Ag3Cu4 (I4/mmm), Pt_Ag (12-fold site), 1 in 15; HSE06; substitution energy -0.19 eV
Ca2PdPt3Zn4 (P-4m2), Cd_Zn (site 2 of 3), 1 in 16; PET-OMat-S (machine-learned potential); substitution energy 0.49 eV